Calculated properties

2H-MoS2 (space group P63/mmc), Cl on S's site next to interstitial H, 2H polytype, at the measured lattice, charge 0, atom: S with 3 Mo at 2.38 to 2.42 Å, 3.7 Å from the defect; HSE06 ΔSCF on r2SCAN geometries (remark: such values missed their lab check, which had only other elements); S 2p BE shift vs. pristine crystal -0.18 eV